First-principles data

## monoclinic Pt8CaP2 (C2/m)
r²SCAN results
elastic stiffness constant C44: 64.0 GPa
elastic stiffness constant C55: 61.8 GPa
elastic stiffness constant C66: 64.2 GPa
elastic stiffness constant C15: 3.2 GPa
elastic stiffness constant C25: -9.5 GPa
elastic stiffness constant C35: 17.2 GPa

## zincospiroffite (Zn2Te3O8)
r²SCAN results
elastic stiffness constant C11: 65.1 GPa
elastic stiffness constant C12: 41.6 GPa
elastic stiffness constant C13: 31.3 GPa
elastic stiffness constant C22: 110 GPa
elastic stiffness constant C23: 20.0 GPa
elastic stiffness constant C33: 73.3 GPa

## rhombohedral Al7Ag2Ca3 (R-3m)
r²SCAN results
elastic stiffness constant C11: 128 GPa
elastic stiffness constant C12: 36.0 GPa
elastic stiffness constant C13: 38.1 GPa
elastic stiffness constant C33: 147 GPa
elastic stiffness constant C44: 45.7 GPa
elastic stiffness constant C14: -3.2 GPa

## trigonal InSiTe3 (P-31m)
r2SCAN+rVV10 results
elastic stiffness constant C11: 82.0 GPa
elastic stiffness constant C12: 26.2 GPa
elastic stiffness constant C13: 9.6 GPa
elastic stiffness constant C33: 28.8 GPa
elastic stiffness constant C44: 8.3 GPa
elastic stiffness constant C15: 1.7 GPa

## orthorhombic Ni3La4Ge8 (Pmm2)
r²SCAN results
elastic stiffness constant C11: 169 GPa
elastic stiffness constant C12: 49.7 GPa
elastic stiffness constant C13: 61.1 GPa
elastic stiffness constant C22: 146 GPa
elastic stiffness constant C23: 62.3 GPa
elastic stiffness constant C33: 143 GPa

## Sr2GaO3Cl (P4/nmm)
r²SCAN results
elastic stiffness constant C11: 157 GPa
elastic stiffness constant C12: 93.1 GPa
elastic stiffness constant C13: 38.2 GPa
elastic stiffness constant C33: 70.9 GPa
elastic stiffness constant C44: 46.2 GPa
elastic stiffness constant C66: 92.0 GPa

## triclinic C18H36N8O8S2 (P-1)
r2SCAN+rVV10 results
elastic stiffness constant C11: 33.7 GPa
elastic stiffness constant C12: 21.8 GPa
elastic stiffness constant C13: 22.0 GPa
elastic stiffness constant C22: 64.0 GPa
elastic stiffness constant C23: 32.2 GPa
elastic stiffness constant C33: 34.0 GPa

## monoclinic Zr5YN4 (C2/m)
r²SCAN results
elastic stiffness constant C44: 96.0 GPa
elastic stiffness constant C55: 85.9 GPa
elastic stiffness constant C66: 116 GPa
elastic stiffness constant C15: -10.8 GPa
elastic stiffness constant C25: 3.8 GPa
elastic stiffness constant C35: 10.8 GPa

## Ba2AgSn6 (P-3m1)
r²SCAN results
elastic stiffness constant C11: 49.7 GPa
elastic stiffness constant C12: 25.5 GPa
elastic stiffness constant C13: 33.5 GPa
elastic stiffness constant C33: 79.8 GPa
elastic stiffness constant C44: 22.8 GPa
elastic stiffness constant C14: -2.9 GPa

## triclinic C4H6Cl2N2OV (P-1)
r2SCAN+rVV10 results
elastic stiffness constant C45: 8.0 GPa
elastic stiffness constant C46: -3.5 GPa
elastic stiffness constant C56: -2.1 GPa

## rhombohedral Pt7CaBa2B2 (R-3m)
r²SCAN results
elastic stiffness constant C11: 233 GPa
elastic stiffness constant C12: 96.1 GPa
elastic stiffness constant C13: 82.4 GPa
elastic stiffness constant C33: 194 GPa
elastic stiffness constant C44: 39.9 GPa
elastic stiffness constant C14: 5.9 GPa

## monoclinic AlCuSc4 (Cm)
r²SCAN results
elastic stiffness constant C44: 40.1 GPa
elastic stiffness constant C55: 50.0 GPa
elastic stiffness constant C66: 43.2 GPa
elastic stiffness constant C15: -2.2 GPa
elastic stiffness constant C25: -0.1 GPa
elastic stiffness constant C35: 7.6 GPa

## monoclinic Zn2Pd2Zr2Mg (C2/m)
r²SCAN results
elastic stiffness constant C11: 187 GPa
elastic stiffness constant C12: 86.0 GPa
elastic stiffness constant C13: 99.0 GPa
elastic stiffness constant C22: 197 GPa
elastic stiffness constant C23: 84.3 GPa
elastic stiffness constant C33: 177 GPa

## cubic As5Se8 (F-43m)
r2SCAN+rVV10 results
elastic stiffness constant C11: 44.3 GPa
elastic stiffness constant C12: 35.4 GPa
elastic stiffness constant C44: 9.7 GPa

## tetragonal SrHCl (P4/nmm)
r²SCAN results
elastic stiffness constant C11: 80.9 GPa
elastic stiffness constant C12: 21.9 GPa
elastic stiffness constant C13: 29.7 GPa
elastic stiffness constant C33: 60.5 GPa
elastic stiffness constant C44: 28.5 GPa
elastic stiffness constant C66: 30.0 GPa

## rhombohedral Ir2Sr3O9 (R-3c)
r²SCAN results
elastic stiffness constant C11: 176 GPa
elastic stiffness constant C12: 68.2 GPa
elastic stiffness constant C13: 48.4 GPa
elastic stiffness constant C33: 144 GPa
elastic stiffness constant C44: 2.5 GPa
elastic stiffness constant C14: -1.1 GPa

## rhombohedral PtNi3Sc4 (R-3m)
r²SCAN results
elastic stiffness constant C11: 190 GPa
elastic stiffness constant C12: 94.9 GPa
elastic stiffness constant C13: 89.2 GPa
elastic stiffness constant C33: 193 GPa
elastic stiffness constant C44: 45.3 GPa
elastic stiffness constant C14: -4.5 GPa

## monoclinic IrRhTi4 (C2/m)
r²SCAN results
elastic stiffness constant C44: 94.5 GPa
elastic stiffness constant C55: 104 GPa
elastic stiffness constant C66: 113 GPa
elastic stiffness constant C15: -24.9 GPa
elastic stiffness constant C25: 3.5 GPa
elastic stiffness constant C35: 6.5 GPa

## orthorhombic WV (Imma)
r²SCAN results
elastic stiffness constant C44: 109 GPa
elastic stiffness constant C55: 54.0 GPa
elastic stiffness constant C66: 60.7 GPa

## orthorhombic GaScCa2S5 (Cmc21)
r²SCAN results
elastic stiffness constant C44: 30.0 GPa
elastic stiffness constant C55: 36.8 GPa
elastic stiffness constant C66: 34.3 GPa

## rhombohedral Ni3Se8 (R-3)
r²SCAN results
elastic stiffness constant C15: -0.8 GPa

## monoclinic Ba2HoB2O6Cl (P21/m)
r²SCAN results
elastic stiffness constant C11: 183 GPa
elastic stiffness constant C12: 44.0 GPa
elastic stiffness constant C13: 54.9 GPa
elastic stiffness constant C22: 163 GPa
elastic stiffness constant C23: 57.2 GPa
elastic stiffness constant C33: 86.9 GPa

## tetragonal Ag2SrGeSi (I4mm)
r²SCAN results
elastic stiffness constant C11: 130 GPa
elastic stiffness constant C12: 29.9 GPa
elastic stiffness constant C13: 53.6 GPa
elastic stiffness constant C33: 129 GPa
elastic stiffness constant C44: 47.6 GPa
elastic stiffness constant C66: 32.2 GPa

## CaNiAs2 (Cmcm)
r²SCAN results
elastic stiffness constant C44: 28.9 GPa
elastic stiffness constant C55: 18.1 GPa
elastic stiffness constant C66: 45.3 GPa